Computed values

We ran G0W0 from r2SCAN on scheelite-type strontium molybdate(VI) and found that its computed E$_{g}$^G₀W₀ is 6.20 eV.

We ran G0W0 from r2SCAN on KNa3Ga4Te8 in P422 and found that its computed E$_{g}$^G₀W₀ is 1.38 eV.

We ran G0W0 from r2SCAN on bismuthyl nitrate in Pcca, #54 and found that its computed E$_{g}$^G₀W₀ is 4.88 eV.

We ran G0W0 from r2SCAN on InGeAsO$_{6}$ in P321, #150 and found that its computed E$_{g}$^G₀W₀ is 4.29 eV.

We ran G0W0 from r2SCAN on GaNaTe2 in I-42d (against: water) and found that its computed E$_{g}$^G₀W₀ is 2.76 eV.

We ran G0W0 from r2SCAN on CrNb4V2SiO20 in P2 and found that its computed E$_{g}$^G₀W₀ is 3.18 eV.

When Fr$_{3}$SbTe$_{3}$ in R3m, #160 (atoms: as cut) is calculated with G0W0 from r2SCAN, the computed E$_{g}$^G₀W₀ is 2.56 eV.

We ran G0W0 from r2SCAN on Ge11Se20F4 in P-4 and found that its computed E$_{g}$^G₀W₀ is 2.93 eV.

We ran G0W0 from r2SCAN on SnBa$_{2}$B$_{6}$O$_{6}$S$_{6}$ in R$\bar{3}$, #148 and found that its computed E$_{g}$^G₀W₀ is 4.25 eV.

When Bi$_{3}$Li$_{2}$RbSe$_{6}$ in C2/m, #12 is calculated with G0W0 from r2SCAN, the computed E$_{g}$^G₀W₀ is 1.95 eV.

We ran G0W0 from r2SCAN on ScMg$_{2}$KO$_{4}$ in P2/m, #10 and found that its computed E$_{g}$^G₀W₀ is 7.21 eV.

We ran G0W0 from r2SCAN on GaHgS$_{2}$Cl in Pmn2$_{1}$, #31 and found that its computed E$_{g}$^G₀W₀ is 2.56 eV.

We ran G0W0 from r2SCAN on TiZn$_{3}$Ge$_{2}$O$_{9}$ in P$\bar{3}$, #147 and found that its computed E$_{g}$^G₀W₀ is 4.93 eV.

When CsGaTe2 in I4/mcm is calculated with G0W0 from r2SCAN, the computed E$_{g}$^G₀W₀ is 2.25 eV.

When TiZrPb$_{4}$O$_{12}$ in Cmmm, #65 is calculated with G0W0 from r2SCAN, the computed E$_{g}$^G₀W₀ is 2.15 eV.

We ran G0W0 from r2SCAN on Ga$_{6}$SbIO$_{14}$F$_{2}$ in Imm2, #44 and found that its computed E$_{g}$^G₀W₀ is 2.62 eV.

We ran G0W0 from r2SCAN on Th$_{4}$Ba$_{2}$LiCsN$_{3}$F$_{13}$ in Cmmm, #65 and found that its computed E$_{g}$^G₀W₀ is 4.67 eV.

We ran G0W0 from r2SCAN on W$_{2}$V$_{2}$O$_{11}$ in P$\bar{1}$, #2 and found that its computed E$_{g}$^G₀W₀ is 3.22 eV.

We ran G0W0 from r2SCAN on Cs$_{2}$PtTeO$_{3}$Cl$_{2}$ in P$\bar{1}$, #2 and found that its computed E$_{g}$^G₀W₀ is 3.94 eV.

When Sr4YBi2AlO12 in R-3 is calculated with G0W0 from r2SCAN, the computed E$_{g}$^G₀W₀ is 3.66 eV.

When PrNaTe$_{2}$ in Fd$\bar{3}$m, #227 is calculated with G0W0 from r2SCAN (remark: 4f levels left out), the computed E$_{g}$^G₀W₀ is 2.27 eV.

We ran G0W0 from r2SCAN on BaSi$_{2}$O$_{2}$N$_{2}$ in Pbcn, #60 (against: ZnO) and found that its computed E$_{g}$^G₀W₀ is 5.50 eV. In the lab, BaSi2O2N2 (phase not stated) shows a band gap of 6.6 eV.

When In3Ga4O9(AsO4) in R-3 is calculated with G0W0 from r2SCAN, the computed E$_{g}$^G₀W₀ is 3.32 eV.

We ran G0W0 from r2SCAN on Bi3InO6 in R-3 and found that its computed E$_{g}$^G₀W₀ is 3.57 eV.